Calculated properties

Compound & Space group & Functional & E$_{form}$ [eV atom⁻¹] \\
\hline
Br$_{6}$MgNpRb & P$\bar{3}$1c & r2SCAN+U & -1.88 \\